{"compound": "gaseous Sc(NH2)(OEt)2⁻", "system": "doublet, anion of: amidodiethoxoscandium", "method": "ωB97X-D3(BJ)", "Hirshfeld charge on Sc [e]": 0.14, "sum of Hirshfeld atomic charges in the amido ligand [e]": -0.35, "per-ligand Hirshfeld charge of ethoxo [e]": -0.39, "integrated spin density on the Sc atom (Hirshfeld partitioning)": 0.90, "sum of Hirshfeld atomic spin populations over the amido ligand": 0.03, "Hirshfeld spin population on each ethoxo ligand": 0.03}